wurtzite GaN (P63mc), Mn on Ga's site next to interstitial Be, charge +1, spin 5/2, about Cs symmetry, nucleus: Ga with 4 N at 1.88 to 2.03 Å and 1 Be at 2.27 Å, 3.6 Å from the atom with the most spin, mean of 2 alike / HSE06 (remark: the isotropic part lacks core polarization) / ⁶⁹Ga isotropic hyperfine coupling 8.74 MHz / axial hyperfine coupling constant b of ⁶⁹Ga (with A∥ = a + 2b) 0.58 MHz